{"compound": "p(2×1)-O/W(110) (0.5 ML, threefold hollow)", "system": "surface W atom (bonded to O and 10 W, and to N of the adsorbate; 1.1 Å below the adsorbate-free surface's top heavy atom; one of 2 alike) beside the adsorbed product of the step N2H4 → NHNH2* + H* (N2H4 dissociates at a bond to H), θ = 0.88 nm⁻²", "method": "r2SCAN ΔSCF on r2SCAN+rVV10 geometries", "remark": "its lab check passed, but had no case like this; the product may have lower forms", "W 4f7/2 BE (vs. EF, one-point calibration to experiment) [eV]": 31.54, "W 4f7/2 binding energy shift relative to the substrate peak [eV]": 0.15, "initial-state part of BE(W 4f7/2) − BE(substrate W 4f7/2) [eV]": 0.34, "final-state (screening) contribution to the W 4f7/2 binding energy shift from the substrate line [eV]": -0.19}